DFT results

| Compound | Functional | Remark | Result |
|---|---|---|---|
| CHCC on the (211) surface of iridium | rev-vdW-DF2 | this method missed its lab check | formation energy with CH4(g) and H2(g) as reference states 3.44 eV |
| Ti(HN(CH3)2)(N(CH3)2)(NH2) adsorbed on N/Ti-terminated TiN(100) | optB88-vdW//rev-vdW-DF2 | the same calculation in rev-vdW-DF2 missed its lab check | formation energy relative to Ti(s), CH4(g), NH3(g) and H2(g) 0.45 eV |